* 2H-WSe2 (space group P63/mmc), Mo on W's site next to N on Se's site: HSE06 hybrid DFT pairing energy (positive means attraction) for E_F at the VBM -0.10 eV, pairing energy (positive means attraction) for E_F at midgap -0.12 eV, pairing energy (positive means attraction) for E_F at the CBM -0.12 eV, pairing energy (positive means attraction) for neutral pair from neutral constituents -0.10 eV
* HfZrO₄ (space group Pc, #7), Al-Ga pair (Al_{Hf}–Ga_{Hf}), an ordered alloy: r2SCAN meta-GGA (remark: some electrons of Al_Hf–Ga_Hf(-4) may be the host's own; Al_Hf–Ga_Hf(-4) may not be converged; some electrons of Ga_Hf(-3) may be the host's own; the host may rearrange around Ga_Hf(-3)) pairing energy (positive means attraction) for Al_{Hf}⁻¹ + Ga_{Hf}⁻³ -> (Al_{Hf}-Ga_{Hf})⁻⁴ 0.32 eV
* β-Ga₂O₃, Cl-Mg pair (Cl_{O}–Mg_{Ga}): HSE06 hybrid DFT pairing energy (positive means attraction) for Cl_{O}⁺¹ + Mg_{Ga}⁰ -> (Cl_{O}-Mg_{Ga})⁺¹ 0.35 eV, pairing energy (positive means attraction) for Cl_{O}⁺¹ + Mg_{Ga}⁻¹ -> (Cl_{O}-Mg_{Ga})⁰ 0.65 eV
* Si, Sb–vacancy pair (Sb_{Si}–V_{Si}): HSE06 hybrid DFT pairing energy (positive means attraction) for Sb_{Si}⁺¹ + V_{Si}⁰ -> (Sb_{Si}-V_{Si})⁺¹ 0.91 eV, pairing energy (positive means attraction) for Sb_{Si}⁺¹ + V_{Si}⁻¹ -> (Sb_{Si}-V_{Si})⁰ 1.43 eV
* α-quartz SiO₂, C-Zr pair (C_{O}–Zr_{Si}): r2SCAN meta-GGA (remark: the host may rearrange around C_O–Zr_Si(+1)) pairing energy (positive means attraction) for C_{O}⁺¹ + Zr_{Si}⁰ -> (C_{O}-Zr_{Si})⁺¹ 1.06 eV
* alpha-Al₂O₃ (space group R3̄c, #167), C-C pair (C_{Al}–C_{Al}): PBE0 pairing energy (positive means attraction) for C_{Al}⁺² + C_{Al}⁺² -> (C_{Al}-C_{Al})⁺⁴ 0.55 eV, pairing energy (positive means attraction) for C_{Al}⁺¹ + C_{Al}⁺² -> (C_{Al}-C_{Al})⁺³ 1.09 eV, pairing energy (positive means attraction) for C_{Al}⁺¹ + C_{Al}⁺¹ -> (C_{Al}-C_{Al})⁺² 1.44 eV, pairing energy (positive means attraction) for C_{Al}⁻¹ + C_{Al}⁻¹ -> (C_{Al}-C_{Al})⁻² 4.61 eV
* wurtzite AlN (space group P63mc), Be on Al's site next to Hf on Al's site: r2SCAN meta-GGA pairing energy (positive means attraction) for Be_{Al}⁰ + Hf_{Al}⁺¹ -> (Be_{Al}-Hf_{Al})⁺¹ 0.18 eV, pairing energy (positive means attraction) for Be_{Al}⁻¹ + Hf_{Al}⁺¹ -> (Be_{Al}-Hf_{Al})⁰ 0.74 eV, pairing energy (positive means attraction) for Be_{Al}⁻¹ + Hf_{Al}⁰ -> (Be_{Al}-Hf_{Al})⁻¹ 0.29 eV
* wurtzite BeO, B-Li pair (B_{Be}–Li_{Be}): HSE06 hybrid DFT pairing energy (positive means attraction) for B_{Be}⁺¹ + Li_{Be}⁰ -> (B_{Be}-Li_{Be})⁺¹ 0.26 eV, pairing energy (positive means attraction) for B_{Be}⁺¹ + Li_{Be}⁻¹ -> (B_{Be}-Li_{Be})⁰ 0.83 eV, pairing energy (positive means attraction) for B_{Be}⁻¹ + Li_{Be}⁻¹ -> (B_{Be}-Li_{Be})⁻² -0.21 eV
* monoclinic HfO2 (space group P21/c), La on Hf's site next to S on O's site: HSE06 hybrid DFT (remark: the host may rearrange around La_Hf–S_O(+3); a level of La_Hf–S_O may be missing) pairing energy (positive means attraction) for La_{Hf}⁻¹ + S_{O}⁺⁴ -> (La_{Hf}-S_{O})⁺³ 1.47 eV
* bixbyite In₂O₃ (space group Ia3̄, #206), Mg-vacancy pair (Mg_{In}–V_{In}): HSE06 hybrid DFT pairing energy (positive means attraction) for Mg_{In}⁻¹ + V_{In}⁰ -> (Mg_{In}-V_{In})⁻¹ 0.38 eV, pairing energy (positive means attraction) for Mg_{In}⁻¹ + V_{In}⁻² -> (Mg_{In}-V_{In})⁻³ -0.23 eV
* CuAu-I ordered InGaAs₂ (space group P4̄m2, #115), Sn-Zn pair (Sn_{In}–Zn_{Ga}), an ordered alloy: HSE06 hybrid DFT pairing energy (positive means attraction) for E_F at the VBM 0.28 eV, pairing energy (positive means attraction) for E_F at midgap 0.28 eV, pairing energy (positive means attraction) for E_F at the CBM 0.28 eV, pairing energy (positive means attraction) for neutral pair from neutral constituents 0.90 eV
* zinc-blende SiGe (space group F-43m), Sn on Ge's site next to interstitial H, an ordered alloy: HSE06 hybrid DFT (remark: Sn_Ge–H_i(+1) can rearrange into a lower defect; Sn_Ge(0) can rearrange into a lower defect) pairing energy (positive means attraction) for E_F at the VBM 0.02 eV
* ZnSe, zinc divacancy (V_{Zn}–V_{Zn}): HSE06 hybrid DFT (remark: v_Zn–v_Zn can rearrange into a lower defect) pairing energy (positive means attraction) for V_{Zn}⁻¹ + V_{Zn}⁻¹ -> (V_{Zn}-V_{Zn})⁻² 0.70 eV, pairing energy (positive means attraction) for V_{Zn}⁻² + V_{Zn}⁻¹ -> (V_{Zn}-V_{Zn})⁻³ -0.17 eV, pairing energy (positive means attraction) for V_{Zn}⁻² + V_{Zn}⁻² -> (V_{Zn}-V_{Zn})⁻⁴ -1.75 eV
* 4H-SiC, F-O pair (Fᵢ–Oᵢ): r2SCAN meta-GGA pairing energy (positive means attraction) for Fᵢ⁺¹ + Oᵢ⁰ -> (Fᵢ-Oᵢ)⁺¹ 1.55 eV, pairing energy (positive means attraction) for Fᵢ⁻¹ + Oᵢ⁰ -> (Fᵢ-Oᵢ)⁻¹ 1.26 eV
* BN (space group F4̄3m, #216), vacancy-H pair (V_{B}–Hᵢ): HSE06 hybrid DFT pairing energy (positive means attraction) for V_{B}⁰ + Hᵢ⁺¹ -> (V_{B}-Hᵢ)⁺¹ 3.61 eV, pairing energy (positive means attraction) for V_{B}⁻¹ + Hᵢ⁺¹ -> (V_{B}-Hᵢ)⁰ 5.50 eV, pairing energy (positive means attraction) for V_{B}⁻² + Hᵢ⁺¹ -> (V_{B}-Hᵢ)⁻¹ 6.45 eV
* MgO, Sc-Ti pair (Sc_{Mg}–Ti_{Mg}): r2SCAN meta-GGA pairing energy (positive means attraction) for Sc_{Mg}⁺¹ + Ti_{Mg}⁺² -> (Sc_{Mg}-Ti_{Mg})⁺³ -0.90 eV, pairing energy (positive means attraction) for Sc_{Mg}⁺¹ + Ti_{Mg}⁺¹ -> (Sc_{Mg}-Ti_{Mg})⁺² -0.38 eV, pairing energy (positive means attraction) for Sc_{Mg}⁺¹ + Ti_{Mg}⁰ -> (Sc_{Mg}-Ti_{Mg})⁺¹ 0.35 eV, pairing energy (positive means attraction) for Sc_{Mg}⁰ + Ti_{Mg}⁰ -> (Sc_{Mg}-Ti_{Mg})⁰ 1.19 eV